Compound	Case	Theory	Remark	Result
clean monoclinic HfO2(-111) slab	N atom (in C4H13N2Si; bonded to 2 C and Si, and to Hf of the surface; one of 2 alike) of the adsorbed product of the step SiH(NMe2)3 → SiH(NMe2)2* + NMe2*, at a coverage of 0.76/nm²	r2SCAN+rVV10	the product may have lower forms	bond length d(N-C) 1.49 Å; bond length d(N-Si) 1.80 Å; nitrogen–hafnium bond distance to the surface 2.49 Å; height h above the top non-H atom of the adsorbate-free slab 1.3 Å
bare Rh(111)	N atom (in a molecule with no bond to the surface; bonded to 2 C and Si) of intact adsorbed SiH3(NiPr2), coverage 1.01 per nm²	r2SCAN+rVV10	at best metastable, as a reacted form is lower	bond length d(N-C) 1.47 Å; bond length d(N-Si) 1.72 Å; height h above the top non-H atom of the adsorbate-free slab 4.3 Å